## tetragonal SmPd2Ga2 [I4/mmm, no. 139], (110) plane strained biaxially by +2%, remaining dimensions unchanged
DFT-LDA results
mean nearest-neighbour distance: 2.633 Å
minimum distance from Pd to its nearest neighbors: 2.502 Å
maximum first-shell bond length around palladium: 2.502 Å

## tetragonal SbAlO3 [P4mm, no. 99], pressure: 2 GPa
DFT-LDA results
harmonic average of the effective mass of holes over crystal directions: 0.406 m_0

## monoclinic NiCu [C2/m, no. 12]
DFT-LDA results
remark: doubtful
electronic DOS in a window of about ±0.2 eV centered on the Fermi energy: 1.030 states/eV per atom

## monoclinic TaWMo2Se8 [Cm, no. 8]
DFT-LDA results
remark: doubtful
electronic DOS in a window of about ±0.4 eV centered on the Fermi energy: 0.268 states/eV per atom